Relaxed structures from a DFT study of Ni on Si's site in SiC (P63mc)

They can include metastable forms and reference structures, such as a clean host or a free molecule. Learned potentials proposed many of the starting structures, and made any amorphous part.

A periodic cell (C48NiSi47, charge +2), relaxed in DD-RSH-CAM with forces of up to 0.14 eV/Å left:
96
Lattice="0 0 10.0772 9.2335 5.3309 0 0 10.6619 0" pbc="T T T"
Si 4.617 2.667 -0.001
Si 3.073 5.34 0.001
Si 6.147 5.333 0.001
Si 7.689 13.329 0.001
C 1.63 2.72 1.849
C 7.543 8.088 1.826
C 0.001 10.551 1.849
C 4.607 2.669 1.888
C 3.072 5.334 1.891
C 6.147 5.33 1.894
C 1.53 8.001 1.886
C 4.596 8.005 1.885
C 3.083 10.663 1.89
C 6.143 10.668 1.882
C 9.231 10.674 1.892
C 7.689 13.322 1.891
Si 4.609 4.445 2.535
Si 7.669 4.431 2.542
Si 1.531 4.475 2.543
Si 3.073 7.11 2.537
Si 6.117 7.086 2.546
Ni 9.179 7.123 2.491
Si 1.577 9.769 2.547
Si 4.622 9.769 2.532
Si 3.101 12.414 2.547
Si 6.158 12.447 2.539
Si 9.229 12.451 2.532
Si 7.705 9.823 2.551
C 4.612 4.446 4.422
C 7.688 4.44 4.423
C 1.535 4.451 4.422
C 3.074 7.108 4.421
C 6.145 7.107 4.423
C 1.546 9.77 4.423
C 4.617 9.775 4.419
C 7.691 9.784 4.425
C 3.085 12.438 4.422
C 6.154 12.445 4.421
C 9.229 12.443 4.42
C 0.001 1.776 4.526
Si 1.569 2.684 5.042
Si 1.536 7.992 5.048
Si 4.606 8 5.047
Si 7.663 8.015 5.046
Si 0.001 10.626 5.042
Si 6.147 10.671 5.047
Si 4.62 2.672 5.05
Si -0.001 5.342 5.054
Si 3.078 5.335 5.051
Si 6.149 5.327 5.054
Si 3.083 10.662 5.053
Si 7.692 13.325 5.052
C 0 0.005 6.932
C 1.536 2.667 6.933
C 4.617 2.67 6.933
C 3.076 5.335 6.934
C 6.151 5.333 6.934
C 1.539 7.997 6.932
C 4.612 7.998 6.931
C 7.693 7.998 6.933
C 3.08 10.664 6.932
C 6.153 10.667 6.931
C 9.232 10.666 6.933
C 7.693 13.329 6.935
Si 6.146 8.892 7.545
Si 0 3.563 7.55
Si 3.084 3.561 7.555
Si 6.155 3.555 7.564
Si 1.538 6.223 7.563
Si 4.613 6.222 7.562
Si 7.689 6.215 7.551
Si 0 8.879 7.553
Si 3.076 8.888 7.56
Si 1.545 11.549 7.552
Si 4.617 11.555 7.561
Si 7.693 11.554 7.56
C 0.002 3.562 9.449
C 7.691 6.218 9.45
C 6.142 8.893 9.446
C 3.082 3.563 9.455
C 6.155 3.559 9.46
C 1.536 6.222 9.458
C 4.614 6.223 9.457
C 3.076 8.889 9.454
C 1.546 11.551 9.45
C 4.617 11.556 9.456
C 7.693 11.554 9.456
C 9.231 14.211 9.451
Si 0.005 0.004 10.039
Si 1.536 2.664 10.038
Si 7.698 7.998 10.018
Si 1.542 8 10.074
Si 4.61 7.997 10.074
Si 3.087 10.661 10.075
Si 6.157 10.669 10.07
Si 9.231 10.673 10.076
